DFT results

| Crystal | Symmetry | Case | Functional | Bulk elastic modulus [GPa] | lab value |
|---|---|---|---|---|---|
| GaAlP2 | R3m | - | PBE | 80 | - |
| Zr4C3N | Pm-3m | - | PET-MAD-S 1.6 (machine-learned potential) | 213 | - |
| Sc<sub>3</sub>La | Fm-3m, cubic | - | PBE | 46 | - |
| Nb<sub>4</sub>CN<sub>3</sub> | Cmmm, orthorhombic | - | PBE | 294 | - |
| ScBi<sub>2</sub>SbS<sub>6</sub> | R3m, rhombohedral | - | PET-OMAD-S+D3(BJ) (machine-learned potential) | 46 | - |
| ordered Zn<sub>0.5</sub>Hg<sub>0.5</sub>S | P4/mmm, tetragonal | - | r²SCAN | 86 | - |
| bcc tungsten | - | - | PBEsol | 324 | bulk modulus 300 GPa (bcc, single crystal, 298 K, derived from measured single-crystal elastic constants) |
| In4Te2SeS | P3m1 | - | LDA | 30 | - |
| ScCrB<sub>4</sub> | Pmmm, orthorhombic | - | MACE-MPA-0 (machine-learned potential) | 245 | - |
| PbSi<sub>3</sub>C<sub>4</sub> | P3m1, trigonal | - | PET-OMat-S+D3(BJ) (machine-learned potential) | 170 | - |
| ordered Si<sub>2.5</sub>Ge<sub>0.5</sub>P<sub>4</sub> | Cc, monoclinic | - | PET-MAD-S 1.6 (machine-learned potential) | 63 | - |
| Pt<sub>3</sub>Co<sub>2</sub>Al<sub>5</sub> | C2/m, monoclinic | - | PET-OMat-S (machine-learned potential) | 170 | - |
| MnFePdCo | P4mm, tetragonal | - | PET-OMat-S (machine-learned potential) | 159 | - |
| ordered Cd<sub>0.5</sub>Zn<sub>0.5</sub>O | P3m1, trigonal | - | BLYP | 96 | - |
| Ru<sub>3</sub>Zr<sub>2</sub>N<sub>5</sub> | R-3m, rhombohedral | - | PET-OMat-S (machine-learned potential) | 286 | - |
| LiAsI<sub>4</sub> | C2/m, monoclinic | - | PET-OMAD-S+D3(BJ) (machine-learned potential) | 23 | - |
| K<sub>2</sub>TaNbO<sub>6</sub> | Fm-3m, cubic | - | PET-OMAD-S (machine-learned potential) | 185 | - |
| ordered BeSe<sub>0.25</sub>S<sub>0.75</sub> | P-43m, cubic | - | PET-OMat-S (machine-learned potential) | 88 | - |
| MoOsSe2Te2 | P2/m | - | MACE-MPA-0 (machine-learned potential) | 92 | - |
| AgCuGeS<sub>3</sub> | Cm, monoclinic | - | SevenNet-l3i5 (machine-learned potential) | 62 | - |
| Ca<sub>2</sub>SnTiO<sub>6</sub> | Pmm2, orthorhombic | - | r²SCAN | 133 | - |
| ordered GaAs<sub>0.25</sub>Sb<sub>0.75</sub> | P-43m, cubic | constrained to the Ga<sub>4</sub>PSb<sub>3</sub> lattice | PET-MAD-S 1.6 (machine-learned potential) | 60 | - |
| CuAu-ordered CuInTe2 | P-4m2 | at 2 GPa | PBEsol | 61 | CuInTe2 (chalcopyrite, I-42d) at ambient pressure: bulk modulus 36 GPa |
| NbMo | Cmmm | - | MACE-MPA-0 (machine-learned potential) | 250 | - |